First-principles data

At the r²SCAN+SOC level, a neutral Nb vacancy (site 4 of 4) in TaNb7N5 (Amm2) (26-atom cell, from the pure elements) (remark: doubtful: it includes the strain energy of another functional's geometry) shows an E_form of 2.26 eV. According to HSE12s, the orthorhombic SrCaHgAs2 (110) surface (Cmc2_1, orthorhombic) (12.7 Å thick film) (remark: doubtful: it includes the strain energy of another functional's geometry) has a γ_surf of 0.86 J m⁻². According to TASK, rhombohedral MgPb3SnS5 (R3m, rhombohedral) has a hole effective mass (harmonic mean over directions) of 0.222 m_e. According to optB88-vdW, the (0001) surface of Ni3In (P63/mmc) (6.2 Å film) has a workfunction of 4.69 eV. At the r2SCAN meta-GGA level, the rhombohedral Sc4Co2Au (0001) surface (R-3m, rhombohedral) (21.3 Å thick film) shows an average distance from each atom to its closest neighbor of 2.675 Å, a separation of the film's two opposite outermost atomic planes of 19.97 Å and a smallest interatomic separation of 2.600 Å. At the DFT (PBEsol) level, P substituting for O (site 2 of 4) in BaTeO4 (P21/c) (1 in 32) shows a net magnetic moment of the simulation cell (spin only) of 1 μ_B and a maximum local spin moment of 0.509 μ_B. At the HSE06 hybrid DFT level, the monoclinic Cd2SnO4 (110) surface (C2/m, monoclinic) (12.5 Å thick film) shows a theoretical energy gap of 2.21 eV. According to PET-OMat-S (machine-learned potential), Br incorporated on the Te sublattice (BrTe) (site 2 of 5) in triclinic WMo3Se3Te5 (P1, triclinic) (1 of 10 replaced) (remark: doubtful: it includes the strain energy of another functional's geometry) has a ΔE_sub of 0.24 eV. According to HSE06 hybrid DFT, a neutral Ge interstitial in Au4GeBi2 (P21/m) (28-atom cell) has an electronic density of states near the Fermi level (within about 0.4 eV) of 0.319 states/eV per atom. According to DFT (PBEsol), the tetragonal Zr2TaSi2 (100) surface (P4/mbm, tetragonal) (13.7 Å thick film) has an electronic density of states near the Fermi level (within about 0.2 eV) of 0.792 states/eV per atom. According to r²SCAN+rVV10+SOC, Cu incorporated on the Pd sublattice (CuPd) in rhombohedral Mg4Pd3 (R-3, rhombohedral) (1 of 12 replaced) (remark: doubtful: it includes the strain energy of another functional's geometry) has a ΔE_sub of 1.31 eV. At the HSE06 hybrid DFT level, a neutral Ta-on-W antisite (TaW) (8-fold site) in tetragonal TaW2Mo (P4mm, tetragonal) (vs. pure elements, 32 atoms/cell) (remark: doubtful: it includes the strain energy of another functional's geometry) shows an E_form of -0.28 eV.